Simulation summary

Compound & Symmetry & Functional & Result \\
\hline
AlGa$_{2}$P$_{2}$As & Imm2 & revPBE & ΔE$_{f}$ -0.46 eV/atom \\
Ti$_{2}$W$_{5}$ & Fmmm & PBEsol & unit cell dimension a 3.147 Å; lattice parameter b 4.484 Å; c lattice constant 31.12 Å; ρ 15.36 g/cc; mean nearest-neighbour (NN) spacing 2.715 Å; shortest bond length from Ti to its first coordination sphere 2.728 Å \\